Calculated properties

Task: estimate the ωB97M-V//ωB97X-D3(BJ) result for gaseous Ga(OH)(Me-amd)2 (name: bis(N,N'-dimethylacetamidinato)(hydroxo)gallium).
Answer: contribution of nitrogen 2p atomic orbitals to the molecular orbital that loses an electron on vertical ionization 87 %, contribution of hydrogen 1s atomic orbitals to the molecular orbital that loses an electron on vertical ionization 10 % and RMS radius of the vertically ionized orbital 1.8 Å

Task: estimate the ωB97M-V//ωB97X-D3(BJ) result for gaseous SiCl3(hmds) (name: (bis(trimethylsilyl)amino)trichlorosilane).
Answer: contribution of nitrogen 2p atomic orbitals to the molecular orbital that loses an electron on vertical ionization 55 %, contribution of carbon 2p atomic orbitals to the molecular orbital that loses an electron on vertical ionization 27 %, contribution of chlorine 3p atomic orbitals to the molecular orbital that loses an electron on vertical ionization 7 % and RMS radius of the vertically ionized orbital 2.2 Å

Task: estimate the ωB97M-V//ωB97X-D3(BJ) result for gaseous WCl5(NEt2) (name: pentachloro(diethylamido)tungsten).
Answer: contribution of nitrogen 2p atomic orbitals to the molecular orbital that loses an electron on vertical ionization 45 %, contribution of chlorine 3p atomic orbitals to the molecular orbital that loses an electron on vertical ionization 28 %, contribution of tungsten 5d atomic orbitals to the molecular orbital that loses an electron on vertical ionization 12 %, contribution of carbon 2p atomic orbitals to the molecular orbital that loses an electron on vertical ionization 9 %, contribution of hydrogen 1s atomic orbitals to the molecular orbital that loses an electron on vertical ionization 5 % and RMS radius of the vertically ionized orbital 2.1 Å

Q: What does ωB97M-V//ωB97X-D3(BJ) give for gaseous ZrCl3(hmds) (name: (bis(trimethylsilyl)amido)trichlorozirconium)?
A: The contribution of nitrogen 2p atomic orbitals to the molecular orbital that loses an electron on vertical ionization is 54 %, the contribution of carbon 2p atomic orbitals to the molecular orbital that loses an electron on vertical ionization is 26 %, the contribution of chlorine 3p atomic orbitals to the molecular orbital that loses an electron on vertical ionization is 6 %, the contribution of zirconium 4d atomic orbitals to the molecular orbital that loses an electron on vertical ionization is 6 % and the RMS radius of the vertically ionized orbital is 2.2 Å.